{"compound": "VSn", "space_group": "I4/mmm", "method": "LDA", "E_f [eV/atom]": -0.08}
{"compound": "ordered In0.25Al0.25Ga0.5P", "space_group": "Amm2", "method": "PBEsol", "E_f [eV/atom]": -0.38}
{"compound": "KZn4P3", "space_group": "R-3m", "method": "PBEsol", "E_f [eV/atom]": -0.30}
{"compound": "Y4TeSe3At4", "space_group": "Cm", "method": "HSE06+D3(BJ)", "E_f [eV/atom]": -1.82}
{"compound": "Zr5AlC2", "space_group": "P-6m2", "method": "r2SCAN", "E_f [eV/atom]": -0.66}
{"compound": "FrPtClF5", "space_group": "Cm", "method": "PBEsol", "E_f [eV/atom]": -1.61}
{"compound": "Ba2CaSiO5", "space_group": "P-42m", "method": "LDA", "E_f [eV/atom]": -3.32}
{"compound": "Pt5Au", "space_group": "P4/mmm", "method": "OFR2", "E_f [eV/atom]": 0.02}